r2SCAN+U run on tetragonal Ba4La4Cu4Ti4O23 (space group #123) finished: volume per atom = 12.6 Å³/atom